wurtzite AlN in P63mc, complex formed by Ga at the Al position and Ca at the Al position, charge +1, spin 1, about C1 symmetry, nucleus: N with 2 Al at 1.90 to 1.93 Å, 1 Ga at 1.95 Å and 1 Ca at 2.22 Å, with the most spin; HSE06; p-orbital spin population in the atom's PAW sphere: 0.499 electrons